DFT results

compound & symmetry & case & method & remark & result \\
\hline
gas-phase dissociative ionization e⁻ + SnMe3(CF3) → SnMe2(CF3) + CH3⁺ + 2 e⁻ & - & - & r2SCAN-D4//ωB97X-D3(BJ) & not checked against measurements & thermochemical threshold energy at 0 K 12.85 eV \\
TiF4 adsorbed on amorphous HfO2 with 6.7 OH per nm² & - & coverage 0.84 per nm², intact & r2SCAN+rVV10 & partly dissociated, with a bond stretched by over 18%; one small patch, and a learned potential made the glass; a bond of the surface opens & net Bader charge on the adsorbate -0.25 e; vacuum level shift on adsorption 0.85 eV \\
conversion of adsorbed CH$_2$C(O)CHC(CH)O and adsorbed oxygen into adsorbed CH$_2$C(O)CHC(C)O and adsorbed OH on Ru(10$\bar{1}$1) & - & - & harmonic transition-state theory on r2SCAN+rVV10//rev-vdW-DF2 & the same calculation in rev-vdW-DF2 missed its lab check on barriers & log10 of the forward rate constant in s⁻¹ (200 °C, per site at unit coverages) -3.5; log10 of the forward rate constant in s⁻¹ (300 °C, per site at unit coverages) -0.6; log10 of the forward rate constant in s⁻¹ (400 °C, per site at unit coverages) 1.4; log10 of the backward rate constant in s⁻¹ (300 °C, per site at unit coverages) -0.3 \\
freestanding (100)-oriented tetragonal Hf$_{0.5}$Zr$_{0.5}$O$_2$ (P42/nmc) thin film with a thickness of 8 cation layers & - & indices based on a 3.6 × 3.6 × 5.2 Å unit cell, layered Hf/Zr ordering, bare surfaces & one-shot HSE06 on r2SCAN+rVV10 orbitals and geometries & not checked against measurements & energy of the crystal that it was cut from relative to the bulk monoclinic (P21/c) phase 125.5 meV per cation \\
a-InGaZnO$_4$ (low density, 4.75 g/cc) & - & O atom (neighbours Ga at 1.83 Å (which has 4 O), Zn at 1.86 Å (3 O), Ga at 1.92 Å (3 O); 2.27 Å from the defect) at an O vacancy (charge 0; the missing O was bonded to 1 In, 1 Ga and 1 Zn; nearest metals Ga at 1.5 Å, In at 1.9 Å, Zn at 2.2 Å, Ga at 3.3 Å and Ga at 3.4 Å) & r2SCAN with a full core hole & such values missed their lab check; a learned potential made the glass & shift of the onset of the O K-edge absorption (relative to the same atom without the defect) 0.09 eV; shift of the centroid of the O K-edge absorption (relative to the same atom without the defect) 0.17 eV \\
Nb & Im-3m & free-standing 0.49 nm diameter [111] nanowire, 3 atoms per repeat & r²SCAN & this method missed its lab check on elements' work functions; magnetic here, unlike the bulk, perhaps spuriously & work function 3.88 eV \\
iron (Fe) & Im$\bar{3}$m & C interstitial, FM order, global-minimum site, CN(C–Fe) = 6 & RPBE & rough, from a coarse k-mesh & relaxation volume 11.1 Å³ \\
Ni(iPr-amd) adsorbed on Ni-terminated δ-Ni2Si(100) (axes b < a < c) & - & iPr-amd: N,N'-diisopropylacetamidinate & optB88-vdW//rev-vdW-DF2 & the same calculation in rev-vdW-DF2 missed its lab check & formation energy (against Ni(s), CH4(g), NH3(g) and H2(g)) 4.82 eV \\